Sr6As2PS in P21/c | r2SCAN+rVV10 | net magnetization 0.10 μB/atom
Pt₃U₃Sb₄ in No. 220 | r²SCAN | net magnetization 0.00 μB/atom
Au₄CuPd₇ in No. 2 | r²SCAN | net magnetization 0.05 μB/atom
TaMnBa₂O₆ in No. 15 | r2SCAN+U | net magnetization 0.00 μB/atom
CoGe in C2/m | r²SCAN | net magnetization 0.00 μB/atom
CdAg₅Cl₁₂ in No. 2 | r2SCAN+rVV10 | net magnetization 0.00 μB/atom
Zn₂PdCo in No. 123 | r²SCAN | net magnetization 0.38 μB/atom
U₂CuLiO₂Se₂ in No. 115 | r²SCAN | net magnetization 0.00 μB/atom
μ-Ni₆Nb₇ | r²SCAN | net magnetization 0.09 μB/atom
Ru₂MnTa in No. 123 | r²SCAN | net magnetization 0.00 μB/atom
EuLi₂GeO₂S₂ in No. 5 | r²SCAN | net magnetization 0.88 μB/atom
Cr₃LiO₈ in No. 12 | r2SCAN+U | net magnetization 0.00 μB/atom